Calculated properties

| formula | space group | case | theory | remark | result |
|---|---|---|---|---|---|
| tetragonal hafnium orthosilicate (HfSiO$_{4}$) | I4$_{1}$/amd | N diffusing interstitially, path: the lowest for long-range travel, charge +3 | GGA-PBEsol | not checked against measurements | activation energy for migration 2.30 eV; pressure derivative of the migration barrier, dE_m/dP 1.7 Å³; strain derivative of the migration barrier for biaxial strain in the (001) plane (tensile positive) 21 meV/%; lower limit over orientations of the slope of hopping barrier versus tensile strain, uniaxial loading along [100] -25 meV/%; (∂E$_{m}$/∂ε)_max over orientations, uniaxial stress along [100], tension positive 45 meV/% |
| the reaction Ir(Me-amd)(CO)2* → Ir(Me-amd)(CO)* + CO* on Ir(111) precovered with 5.6 NH per nm² | - | 1.61 nm² cell, Me-amd: N,N'-dimethylacetamidinate | RPBE//rev-vdW-DF2 | the layer has a lower arrangement that the search missed; the saddle has no imaginary mode on a rigid slab; the layer rearranges into a higher form than its reference, and a lower one may exist; the search may have missed a lower arrangement of the layer | transition-state energy referenced to the vapour-phase reactant 1.02 eV; change in transition-state energy from the clean surface, with both energies relative to the gas 1.66 eV |